Simulation summary

compound, symmetry, method, result
CaPd6Sn, "P-6m2, No. 187", r2SCAN meta-GGA, states at Fermi level with spin-orbit coupling 0.27 per eV per atom
PdZr2, "I4/mcm, No. 140", r2SCAN meta-GGA, "electrons per atom (filled shells, Zr 4d) 3.0; band centre from the Fermi level (filled shells, Zr 4d) -1.45 eV; electrons per atom (filled shells, Pd 4d) 9.1; band centre from the Fermi level (filled shells, Pd 4d) -4.00 eV"
C10H22Cl2CuN2O8S2, P-1, r²SCAN+rVV10, nearest neighbours (N–H) 1.02 Å; nearest neighbours (H–C) 1.09 Å; nearest neighbours (O–Cl) 1.45 Å; nearest neighbours (C–S) 1.81 Å; nearest neighbours (N–Cu) 2.03 Å
IrRu2, "C2/m, No. 12", r2SCAN meta-GGA, calculated band gap 0.00 eV